Simulation summary

1T-TiSSe [P3m1], nanosheet, 3-layer-thick film; LDA (VWN) (remark: doubtful: the k-mesh, or the interpolation on it, may be too coarse); DOS near EF (about ±0.2 eV) 0.272 states/eV per atom
Sc3SbSe2 [C2/c], (010) surface plane, slab thickness = 17.6 Å; DFT-PBEsol; DOS near EF (about ±0.2 eV) 0.576 states/eV per atom
Mg5Pt6In [Immm], (001) surface, 12.5 Å film; DFT (r2SCAN); DOS near EF (about ±0.2 eV) 0.370 states/eV per atom
Sr3Zn2Sn4, (110) film, about 9 Å thick (on the ordered crystal's own axes); mBEEF; DOS near EF (about ±0.2 eV) 0.485 states/eV per atom